First-principles data

When As substituting for S (next to 1 Hg and 3 Zn) in Cd2HgZn3S6 (P3m1) (1 in 18) is calculated with HSE06 hybrid DFT, the calculated E_LUMO − E_HOMO is 0.000 eV.

We ran HISS on Se substituting for Te (3-fold site) in Sb4Te3 (R-3m) (1 in 12) and found that its calculated E_LUMO − E_HOMO is 0.023 eV.

When SrCu4Sn (F-43m) is calculated with DFT (PBEsol), the calculated E_LUMO − E_HOMO is 0.048 eV.

We ran r2SCAN+rVV10 on V substituting for Ca in CaWO4 (I41/a) (1 in 8) and found that its calculated E_LUMO − E_HOMO is 1.200 eV.

We ran PBEsol+D3(BJ) on substitutional Ge on the In site (site 3 of 6) in In6GaP3As4 (R3m) (with 16.7% germanium) and found that its calculated E_LUMO − E_HOMO is 0.000 eV.

When substitutional Rh on the Sr site in NaCl-type strontium oxide (sublattice concentration 1/27) is calculated with B3PW91, the calculated E_LUMO − E_HOMO is 1.777 eV.

We ran DFT-LDA on ordered Hg0.625Zn0.375Te (P1) (remark: doubtful: the k-points may have missed a band edge, or a crossing of bands) and found that its calculated E_LUMO − E_HOMO is 0.049 eV.

When substitutional vanadium on the Mo site in Rb2MoOBr5 (I4mm) (sublattice concentration 1/4) is calculated with DFT (PBEsol), the calculated E_LUMO − E_HOMO is 0.000 eV.

When substitutional Hf on the Zr site (next to 6 Te) in a sheet of ordered ZrSe0.5Te1.5 (sublattice concentration 1/12) is calculated with HSE06 hybrid DFT, the calculated E_LUMO − E_HOMO is 0.152 eV.

When Pb2SSe (Cm) is calculated with DFT (PBEsol), the calculated E_LUMO − E_HOMO is 0.171 eV.

When antimony phosphide (R3m) is calculated with HSE06+D3(BJ), the calculated E_LUMO − E_HOMO is 0.000 eV.

We ran LC-ωPBE on Sb substituting for Se (site 2 of 5) in Cd6Zn2Se5Te3 (P3m1) (1 in 15) and found that its calculated E_LUMO − E_HOMO is 0.000 eV.

We ran DFT-LDA on substitutional Bi on the Pb site (site 1 of 4) in Pb7S6Te (R-3m) (with 4.76% bismuth) and found that its calculated E_LUMO − E_HOMO is 0.000 eV.

We ran HSE06 hybrid DFT on the neutral N vacancy in KC2N2I (C2/m) (24-site supercell) and found that its calculated E_LUMO − E_HOMO is 1.693 eV, its net μ_spin per cell is 1 μ_B and its maximum local spin moment is 0.610 μ_B.

We ran DD-RSH-CAM on a neutral P vacancy (next to 4 Ga) in In2Ga3P3S3 (Pm) (33-atom cell) and found that its calculated E_LUMO − E_HOMO is 0.000 eV.

When the neutral Ga vacancy (site 2 of 3) in Ga3AlNAs3 (Pm) (32-site supercell) is calculated with r2SCAN meta-GGA (remark: doubtful: the moment doesn't fit the electron count, so bands are partly filled on this k-mesh), the calculated E_LUMO − E_HOMO is 0.000 eV.